Simulation summary

- tetragonal (P42/nmc) Hf0.5Zr0.5O2 with Se on 6.25% of the anion sites, stress-free, one quasi-random Hf16Zr16O60Se4 cell: r2SCAN+rVV10 (remark: not checked against measurements; the tetragonal cell is distorted, and is tetragonal only on average) smallest pseudocubic lattice constant 5.148 angstrom, second-longest pseudocubic lattice parameter 5.187 angstrom, longest pseudocubic axis 5.367 angstrom
- porous OSG (SiCOH) network of composition Si27C18O45H54 with three Si atoms for every two methyl groups, reaction Si-CH3 + HBr → Si-Br + CH4 of one molecule with one Si-CH3 bond, for one 1.84 Å Si–C bond selected for low transition-state energy, attacked Si coordinated by 3 O and 1 C, leaving C by 3 H and 1 Si, at 111°, 111° and 111° to the breaking bond: PBE0-D3(BJ) on r2SCAN+rVV10 geometries (remark: the glass is a bond-switching model) calculated supercell bandgap at the Γ point prior to insertion of the molecule 7.77 eV, calculated HOMO–LUMO gap of the reactant-complex cell at Γ 7.27 eV, calculated supercell bandgap at the Γ point in the transition state 5.39 eV, calculated Γ–Γ gap of the periodic cell in the product configuration 7.49 eV